{"formula": "TiAgAl2", "sg": "I-4m2", "case": "neutral Al vacancy (site 2 of 2), 36-atom cell", "xc": "r2SCAN", "mean radial displacement of the defect's first coordination shell (positive outward) [Å]": -0.033, "maximum displacement of a host atom from its unrelaxed position [Å]": 0.083}
{"formula": "Al₂SrBa₂As₄", "sg": "P1̄, triclinic", "case": "neutral Ba monovacancy, 36-site supercell", "xc": "r2SCAN", "remark": "doubtful: the result may have an error that comes from the set-up or the analysis", "mean radial displacement of the defect's first coordination shell (positive outward) [Å]": -0.035}
{"formula": "CuBa₂O₂F", "sg": "R3̄m, rhombohedral", "case": "neutral Ba monovacancy, 42-site supercell", "xc": "r2SCAN", "mean radial displacement of the defect's first coordination shell (positive outward) [Å]": 0.311, "maximum displacement of a host atom from its unrelaxed position [Å]": 0.364}
{"formula": "AlCu₂Ag₃", "sg": "P3m1, trigonal", "case": "neutral Cu monovacancy (site 1 of 2), 24-site supercell", "xc": "r2SCAN", "mean radial displacement of the defect's first coordination shell (positive outward) [Å]": -0.044, "maximum displacement of a host atom from its unrelaxed position [Å]": 0.131}